Calculated properties

HSE06 ΔSCF on r2SCAN+rVV10 geometries predicts that an N atom (in C8H19N2OW; bonded to C and W) of the adsorbed product of the step O-W(NtBu)2(NMe2)* + H2O → O-W(NtBu)2(OH)* + HNMe2 (earlier: W(NtBu)2(NMe2)2 binds at O-H and loses NMe2 as HNMe2) on amorphous InGaZnO4 with 6.9 OH per nm² (coverage 0.86 per nm²) (remark: its lab check passed, but had no case like this; one small patch, and a learned potential made the glass; the surface is metastable, as it has a lower form; the product may have lower forms) has a core-level N 1s binding energy (from the vacuum level of the adsorbate-free surface, calibrated to one measured line) of 402.56 eV.
harmonic transition-state theory on RPBE//rev-vdW-DF2 predicts that the reaction Al(CH3CH(CH2)CH3)2(EtCp)* → Al(CH3CH(CH2)CH3)2* + (EtCp)* on Al-terminated Ni2Al3(10-11) (remark: an adsorbate's ring lies on the surface, and has nearly left its metal) has a log10 of the forward rate constant in s⁻¹ (200 °C) of 13.0, a log10 of the forward rate constant in s⁻¹ (300 °C) of 13.0 and a log10 of the forward rate constant in s⁻¹ (400 °C) of 13.0.
rev-vdW-DF2 gives atomic carbon adsorbed on iridium (100) a shortest bond from adsorbate C to surface Ir of 2.04 Å.
DD-PBE0 on HSE06 geometries predicts that Cr at the Ti position in rutile (titania) (charge 0, spin 1, about C2 symmetry, nucleus: Ti with 6 O at 1.90 to 2.01 Å, 2.93 Å from the atom with the most spin, mean of 2 alike) (remark: not checked against measurements) has a quadrupole coupling eQVzz/h of ⁴⁷Ti of -19.9 MHz.
r2SCAN on r2SCAN+rVV10 geometries gives a Si atom (bonded to 2 H and 2 N, and to N of the surface) of intact adsorbed SiH2(NEt2)2 on distorted, bare (100) slab of cubic TaN (coverage 0.65 per nm²) (remark: the thin slab distorts; the surface is metastable, as it has a lower form) a Bader charge of Si (ground state) of 2.88 e, a Bader charge of Si (with the core hole, counting its charge) of 2.28 e and an adsorbate's gain of Bader electrons with the core hole (which overstates the charge transfer) of 0.76.
LAK on r2SCAN geometries predicts that an O atom (bonded to 1 In and 2 Ga at 1.83 to 2.18 Å) (the lower in coupling of 2 such) in non-crystalline In-Ga oxide of metal composition In:Ga = 1:2 (defect-free, quenched sample 8) (remark: such values missed their lab check; a learned potential made the glass) has a quadrupole coupling C_Q of ¹⁷O of 3.88 MHz.
RPBE//rev-vdW-DF2 predicts that the reaction CH3CH2OH* → CH2CH2OH* + H* on Mo(110) precovered with 2.7 CH2CHCH2 per nm² (1.12 nm² cell) (remark: the reactant is unbound in this method, so this means little) has an activation barrier from the adsorbed reactant of 0.96 eV.
optB88-vdW//rev-vdW-DF2 predicts that SiH$_2$I$_2$ adsorbed on Si-terminated TaSi$_2$(10$\bar{1}$2) precovered with 7.9 Br per nm² (1.53 nm² cell) (remark: the same calculation in rev-vdW-DF2 missed its lab check on clean surfaces; the surface itself rearranges; an adsorbed state may be short-lived; it may split as it lands; the layer has a lower arrangement that the search missed; may include a further rebuilding of the surface) has an adsorption energy (negative if bound) of -0.58 eV.
PBEsol ΔSCF on r2SCAN+rVV10 geometries gives a Ga atom (in CH4GaO; bonded to O and C, and to 2 O of the surface) of the adsorbed product of the step O-GaMe2* + H2O → O-GaMe(OH)* + CH4 (earlier: GaMe3 binds at O-H and loses Me as CH4) on hydroxylated β-Ga2O3(010), with 5.8 terminal OH and 5.8 bridging OH per nm² (coverage 0.73 per nm²) (remark: its lab check passed, but had no case like this; the product may have lower forms) a core-level Ga 2p3/2 binding-energy shift (relative to the substrate's own line) of 0.53 eV.
DD-PBE0 on HSE06 geometries predicts that Ba on Hf's site next to Ta on Hf's site in monoclinic HfO2 (P21/c) (charge -2, spin 1/2, about C1 symmetry, nucleus: O with 1 Ta at 2.06 Å and 2 Hf at 2.08 to 2.14 Å, 2.06 Å from the atom with the most spin) has an isotropic ¹⁷O hyperfine coupling a of 3.50 MHz, an axial ¹⁷O hyperfine coupling b (A∥ = a + 2b) of -3.47 MHz, a quadrupole coupling eQVzz/h of ¹⁷O of 2.02 MHz and a net spin on the atom (in its Voronoi cell) of 0.037 electrons.
r2SCAN+rVV10 gives Ga$_2$SSe (GaSe structure) bilayer, layers ordered S-Ga-Ga-Se then Se-Ga-Ga-S going up, under AbbA BccB → AbbA CaaC sliding (sites lettered from the bottom, anions in capitals) (remark: not checked against measurements) a lattice constant (fixed at the lone layer's) of 3.664 Å, a magnitude of the electrostatic potential step across a lone GaSe-type Ga2SSe layer on this lattice of 0.216 V, a change in the electrostatic potential step (vacuum above minus below) of 34.1 mV, a switchable 2D polarization (half the magnitude of the change in the vertical dipole per area) of 0.151 pC/m, an interlayer binding energy of 15.12 meV/Å² and a sliding barrier of 12.19 meV per unit cell.
r²SCAN predicts that the Te-C pair ($\mathrm{Te_{As}}$–$\mathrm{C_{As}}$) in CuAu-type GaInAs$_2$ (In and Ga in alternate (001) planes (the real alloy is mostly random), charge 0, Cs symmetry, local vibrational mode: the 3rd highest of 3) has a share of the mode's kinetic energy (on the defect's C) of 0.96 and an angle of the motion from the c axis (for the defect's C) of 90 degrees.
r²SCAN predicts that an O atom (bonded to 2 In and 2 Zn; 3.10 Å from the defect) at an O vacancy (charge +2; the missing O was bonded to 2 In and 2 Zn; nearest metals Zn at 2.1 Å, Zn at 2.3 Å, In at 2.4 Å, In at 2.4 Å and Zn at 2.8 Å) in non-crystalline In-Zn oxide of metal composition In:Zn = 1:2 (remark: such values missed their lab check; a learned potential made the glass; includes a lasting rearrangement of the glass) has a quadrupole coupling C_Q of ¹⁷O of -3.38 MHz and a field-gradient asymmetry η of 0.71.
HSE06-D3(BJ)//r2SCAN+rVV10 gives the reaction N-Ta(NtBu)(NEt2)2* + N2H4 → N-Ta(NtBu)(NEt2)(NHNH2)* + HNEt2 (co-reactant's ligand exchange; following N-H* + Ta(NtBu)(NEt2)3 → N-Ta(NtBu)(NEt2)2* + HNEt2; the grafted Ta is bonded to one NH of the surface) on β-Si$_3$N$_4$(0001) surface with 6.0 NH$_2$/nm² and 6.0 NH/nm² (1.50 nm² cell) (remark: r2SCAN+rVV10 missed its lab check on barriers; a higher saddle may lie on the way) an activation barrier (from the adsorbed state) of 1.06 eV, a transition-state energy (relative to the separated reactants) of 0.57 eV and a reverse barrier (from the adsorbed products) of 0.47 eV.
DD-PBE0 on HSE06 geometries predicts that Pt at a substitutional site in diamond-cubic germanium (at the measured lattice, charge +1, spin 1/2, about C3v symmetry, nucleus: Pt with 4 Ge at 2.41 Å, part of the defect and with the most spin) (remark: sensitive to the k-mesh) has a net spin on the atom (in its Voronoi cell) of 0.216 electrons.
vdW-DF2 gives MoO$_2$Cl$_2$ on the clean WC(0001) surface, W-terminated (coverage 1.14 per nm², reacted: split into MoCl (on W), 2 × O (on W) and Cl (on W), 2 Mo-O and 1 Mo-Cl bonds opened) (remark: the same calculation in r2SCAN+rVV10 missed its lab check; other products may be lower) a reactive adsorption energy from the gas (negative if exothermic) of -4.77 eV.
CCSD(T)//ωB97X-D3(BJ) gives the homogeneous gas reaction in which HfH$_2$Cl$_2$ and SiH$_4$ swap ligands to yield HfH$_3$Cl and SiH$_3$Cl (remark: not checked against measurements; the saddle lies below the separated products; its basis overbinds saddles with such heavy atoms, so the barrier is probably too low) an activation enthalpy at 298 K (from separated reactants, singlet path) of 107.0 kJ/mol.
harmonic transition-state theory on rev-vdW-DF2 gives the reaction Ti(CH3)Cl3* → Ti(CH3)Cl2* + Cl* on Si-terminated C49-TiSi2(021) (axes a < c < b) (remark: this method missed its lab check on barriers; an adsorbed state has a lower form, perhaps behind a barrier; DFT didn't follow the whole path) a log10 of the forward rate constant in s⁻¹ (200 °C) of 10.9, a log10 of the forward rate constant in s⁻¹ (300 °C) of 11.1 and a log10 of the forward rate constant in s⁻¹ (400 °C) of 11.3.
r2SCAN+rVV10 predicts that a C atom (bonded to 3 H and Si) of intact adsorbed SiMe3Cl on AlN(0001) with 75% F coverage relative to the top-layer Al sites (coverage 1.00 per nm²) (remark: the slab has an unscreened polarization field; at best metastable, as a reacted form is lower; a bond of the surface opens) has a bond length C-H of 1.09 Å, a bond length C-Si of 1.84 Å and a height above the adsorbate-free surface's top heavy atom of 3.1 Å.
PBE0-D3(BJ)//ωB97X-D3(BJ) gives the gas-phase reaction of Rh(CH$_2$CHCH$_2$)(CO)$_2$ with GeH$_4$ giving the oxidative-addition product RhH(CH$_2$CHCH$_2$)(GeH$_3$)(CO)$_2$ (remark: the same calculation in ωB97M-V missed its lab check on transition metals' reaction enthalpies; a species has a lower, rearranged form) a reaction enthalpy at 298 K of -21.3 kJ/mol.
PBEsol on HSE06 geometries gives the Si-N pair ($\mathrm{Si_{Ge}}$–$\mathrm{N_{O}}$) in rutile germanium oxide (P4$_2$/mnm, tetragonal) (charge 0, spin 1/2, about C2v symmetry, nucleus: Ge with 5 O at 1.88 to 1.92 Å and 1 N at 1.93 Å, 1.93 Å from the atom with the most spin, mean of 2 alike) a quadrupole coupling eQVzz/h of ⁷³Ge of 29.6 MHz and a net spin on the atom (in its Voronoi cell) of -0.005 electrons.
r2SCAN+rVV10 gives a lone Os adatom on the H-terminated diamond(111) surface, one H per top-layer C atom (remark: this method missed its lab check on barriers; the adatom is metastable, as it's lower once it enters or rearranges the surface; it may sink or react before it hops; it has partly or wholly broken a bond of the surface; assumes that the spin changes freely along the path) a hopping diffusion barrier in the easiest direction of 0.611 eV.
r²SCAN predicts that a Zn atom (bonded to 5 O; 3.96 Å from the defect) at an O vacancy (charge +2; the missing O was bonded to 2 In and 2 Zn; nearest metals In at 2.2 Å, Zn at 2.5 Å, Zn at 2.5 Å, Zn at 2.9 Å and Zn at 3.2 Å) in amorphous indium gallium zinc oxide with an atomic ratio of In:Ga:Zn = 5:1:6 (remark: not checked against measurements; a learned potential made the glass; includes a lasting rearrangement of the glass; without the cell's charged background, about 0.2 eV higher per unit of positive charge; with the core hole its sign may differ) has an initial-state Zn 1s binding-energy shift (relative to its element's mean in the defect-free film) of -0.87 eV and an initial-state Zn 1s binding-energy shift (relative to the same atom without the defect) of -0.18 eV.
rev-vdW-DF2//r2SCAN+rVV10 predicts that the reaction Cl* + H* → HCl(g) (recombinative desorption) at two top atoms that face each other across a trough (In-Cl and As-H) on otherwise clean (110)-oriented InAs surface (1.57 nm² cell) (remark: r2SCAN+rVV10 missed its lab check on barriers) has an activation barrier of 0.42 eV, a reverse barrier (from the adsorbed products) of 0.01 eV and an overall barrier (largest rise from any state to a later one, desorption included) of 0.89 eV.
HSE gives Sc on Zr's site in monoclinic ZrO2 (P21/c) (charge +1, spin 1, about C1 symmetry, nucleus: O with 3 Zr at 2.04 to 2.23 Å, 2.65 Å from the atom with the most spin) (remark: a lower, rearranged state exists) an isotropic ¹⁷O hyperfine coupling a of -7.16 MHz, an axial ¹⁷O hyperfine coupling b (A∥ = a + 2b) of -6.14 MHz, a quadrupole coupling eQVzz/h of ¹⁷O of -1.58 MHz, a field-gradient asymmetry η of 0.65, a net spin on the atom (in its Voronoi cell) of 0.073 electrons and a net s spin on the atom (in its PAW sphere) of 0.002 electrons.
r2SCAN+rVV10 gives a shorted metal-ferroelectric-metal structure of Pca2_1 ZrO$_2$(001) with Mo(110) as top and bottom electrodes (8 cation planes thick, bcc Mo strained to fit the film, abrupt single-domain model, polarization counted from cubic fluorite, with 1/2 O added for each outermost cation at its top interface, polarized toward the top interface) (remark: not checked against measurements) an out-of-plane electric field in the film (negative if it opposes the polarization) of -0.2 MV/cm.
r2SCAN ΔSCF on r2SCAN+rVV10 geometries gives a Cl atom (bonded to Mo; Cl-Mo 2.25 Å; one of 2 alike) of intact adsorbed MoOCl4 on dimerized Si(100) (2×1) with a monolayer of H, one on each dimer atom (coverage 0.85 per nm²) (remark: not checked against measurements; partly dissociated, with a bond stretched by over 18%; at best metastable, as a reacted form is lower; a bond of the surface opens) an initial-state part of the Cl 2p3/2 shift (relative to Cl bonded to Mo in gaseous MoOCl4) of -1.23 eV.
r2SCAN+rVV10 predicts that Hf$_{0.5}$Zr$_{0.5}$O$_2$ (Pca2₁) ((011) film at +3% biaxial strain, one quasi-random Hf16Zr16O64 cell, lowest unconstrained path found for polarization reversal in 32 formula units) (remark: not checked against measurements; the path passes a structure below both polar states) has a switching barrier of 20.5 meV per formula unit.
r2SCAN with semicore states predicts that an O atom (bonded to 3 In and 1 Ga at 1.83 to 2.29 Å) in amorphous In-Ga-Zn oxide (In:Ga:Zn = 3:2:1) (defect-free, quenched sample 3) (remark: such values missed their lab check; a learned potential made the glass) has a quadrupole coupling C_Q of ¹⁷O of -3.42 MHz.
B3LYP-D4/C-PCM with no outer waters gives the aqueous [Zr(C$_2$H$_4$NO$_2$)(OH)$_2$(H$_2$O)$_3$]⁺ ion (pentagonal bipyramidal, singlet, ligand bound by 1 amine N and 1 carboxyl O; ligand, in any protonation state: glycinate) a highest harmonic wavenumber of 3851 cm-1.
ωB97M-V/SMD//B3LYP-D4 predicts that the cleavage of the Si–N bond by aqueous HF$_2$⁻ in the SiF$_3$-NHCH$_3$ cluster model of SiCN (3 further explicit waters, etchant at 1 mol/L, an alternative to the lowest path found, associative path) (remark: this method missed its lab check; ωB97M-V's Si-N barriers are far below those from measured etch rates) has a Gibbs energy barrier at 25 °C (largest rise from the reactants or any minimum reached first) of 59.8 kJ/mol.
r2SCAN-D4//ωB97X-D3(BJ) predicts that the gas-phase ion-pair formation e⁻ + SbCl2(NHtBu) → SbCl2⁻ + NHtBu⁺ (rearranged) + e⁻ (remark: not checked against measurements; a ground state's spin is unsure) has a thermochemical threshold energy at 0 K of 5.82 eV.